Calculated properties

DFT-r2SCAN gives B3 Ir3 Rh1 Zn1 [Pmmm] a shortest Ir–B bond length of 2.11 Å, a shortest Rh–B bond length of 2.20 Å, a shortest Rh–Zn bond length of 2.71 Å and a shortest Ir–Zn bond length of 2.79 Å.

DFT-r2SCAN gives K2Pd(NO3)4 [P21/c] a shortest N–O bond length of 1.23 Å, a shortest Pd–O bond length of 2.00 Å and a shortest K–O bond length of 2.75 Å.

DFT-r2SCAN gives Zr<sub>2</sub>Ir<sub>5</sub>Si<sub>3</sub> [Cmc2<sub>1</sub>] a shortest Ir–Si bond length of 2.30 Å, a shortest Zr–Si bond length of 2.66 Å and a shortest Zr–Ir bond length of 2.77 Å.

DFT-r2SCAN predicts that Na4NiCr3Se8 [R-3m] has a shortest Ni–Se bond length of 2.52 Å, a shortest Cr–Se bond length of 2.55 Å and a shortest Na–Se bond length of 2.94 Å.

DFT-r2SCAN gives V<sub>4</sub>AuC<sub>2</sub>Sb [P-6m2] a shortest V–C bond length of 2.03 Å, a shortest V–Sb bond length of 2.80 Å and a shortest V–Au bond length of 2.81 Å.

r²SCAN+rVV10 gives RbTl<sub>2</sub>TaCl<sub>8</sub> [P2/m] a shortest Ta–Cl bond length of 2.33 Å, a shortest Tl–Cl bond length of 2.89 Å and a shortest Rb–Cl bond length of 3.36 Å.

DFT-r2SCAN gives Pt<sub>12</sub>Cu<sub>3</sub>Ga [P4/mmm] a shortest Pt–Cu bond length of 2.73 Å, a first-neighbor distance r(Pt–Pt) of 2.73 Å and a shortest Pt–Ga bond length of 2.74 Å.

DFT-r2SCAN predicts that Mg4RhSn2 [Cmmm] has a shortest Rh–Sn bond length of 2.84 Å, a shortest Mg–Sn bond length of 2.90 Å and a shortest Mg–Rh bond length of 2.91 Å.

r²SCAN+rVV10 predicts that KTaBr<sub>6</sub> [F-43m] has a shortest Ta–Br bond length of 2.52 Å and a shortest K–Br bond length of 3.66 Å.

r²SCAN+rVV10 predicts that AgSnGe<sub>2</sub>Te<sub>4</sub> [P2/m] has a shortest Ge–Te bond length of 2.93 Å, a shortest Ag–Te bond length of 2.99 Å and a shortest Sn–Te bond length of 3.05 Å.

DFT-r2SCAN gives Hf<sub>3</sub>Pd<sub>4</sub>P<sub>3</sub> [Pnma] a shortest Pd–P bond length of 2.41 Å and a shortest Hf–P bond length of 2.66 Å.

r²SCAN+rVV10 gives N [R-3c] a first-neighbor distance r(N–N) of 1.09 Å.

r²SCAN+rVV10 gives C<sub>12</sub>H<sub>15</sub>N<sub>3</sub>O<sub>4</sub> [P1] a shortest H–O bond length of 0.98 Å, a shortest H–N bond length of 1.01 Å, a shortest C–H bond length of 1.08 Å, a first-neighbor distance r(C–C) of 1.21 Å, a shortest C–O bond length of 1.24 Å and a shortest C–N bond length of 1.32 Å.

r²SCAN+U predicts that CaYMn2O6 [Pmc21] has a shortest Mn–O bond length of 1.91 Å, a shortest Y–O bond length of 2.28 Å and a shortest Ca–O bond length of 2.31 Å.

r²SCAN+rVV10 predicts that Rb2K2HgBi2 [R-3m] has a shortest Hg–Bi bond length of 2.74 Å, a shortest K–Bi bond length of 3.52 Å and a shortest Rb–Bi bond length of 3.81 Å.

DFT-r2SCAN gives BiCu<sub>6</sub>S<sub>6</sub> [Cm] a shortest Cu–S bond length of 2.15 Å and a shortest Bi–S bond length of 2.77 Å.